[r²SCAN+rVV10] trigonal PbCaTeO6 (P312, no. 149): crystal density = 6.28 g cm⁻³, decomposition energy ΔEd (compound minus competing phases) = 7 meV atom⁻¹, cohesive energy = 4.46 eV/atom
[PBE] orthorhombic Sn2Th(001) (Cmcm, no. 63): WF = 3.68 eV
[VASP (HSE06)] C-face 3C-SiC(111) with a 1:1:1 mixed CN/F/P termination: IP = 9.93 eV, electron affinity χ = 7.68 eV
[our DFT code (PBEsol)] Si: silicon with 2 Cu and 1 H added, and 1 Si removed, in charge state +1, structure 47cdc3: E_rel (start = 0) = -1.48 eV